formula & system & functional & distance from the Na atom to its nearest neighbour, Te (charge 0) [Å] & displacement of the Na atom from the lattice site (charge 0) [Å] \\
\hline
CdTe (cadmium telluride) & point defect Na_Cd & r2SCAN+rVV10 & 2.83 & 0.22 \\